formula & symmetry & system & functional & result \\
\hline
AlN (aluminum nitride) & - & Zn–Ca complex (Zn$_{Al}$–Ca$_{Al}$), charge -1, spin 1/2, about Cs symmetry, nucleus: Ca with 5 N at 2.18 to 2.89 Å, part of the defect, 2.19 Å from the atom with the most spin & DD-PBE0 on HSE06 geometries & ⁴³Ca quadrupolar coupling constant C$_{Q}$ -2.57 MHz; Voronoi spin population of the atom 0.043 electrons \\
beta-gallium oxide & C2/m & H–Ca complex (H$_{i}$–Ca$_{Ga}$), charge +1, spin 1/2, on the Ga site with 6 O at a mean 2.00 Å, about C1 symmetry, nucleus: Ca with 6 O at 2.14 to 2.31 Å, part of the defect, 2.31 Å from the atom with the most spin & DFT-HSE06 & ⁴³Ca quadrupolar coupling constant C$_{Q}$ 4.24 MHz; quadrupole asymmetry parameter 0.59; Voronoi spin population of the atom -0.001 electrons; s-projected spin magnetization within the atom's PAW sphere -0.001 electrons; d-projected spin magnetization within the atom's PAW sphere -0.001 electrons \\